{"formula": "amorphous InGaZnO4 (cooled at 270 K/ps)", "case": "O atom (bonded to 2 In and 1 Ga; 2.20 Å from the defect) at interstitial H (charge +1; as a hydroxyl; nearest metals Ga at 2.6 Å, Zn at 2.7 Å, In at 2.7 Å, In at 3.0 Å and In at 3.0 Å)", "xc": "LAK on r²SCAN geometries", "remark": "such values missed their lab check; a learned potential made the glass; includes a lasting rearrangement of the glass", "¹⁷O quadrupole coupling constant (C_Q) [MHz]": 4.31}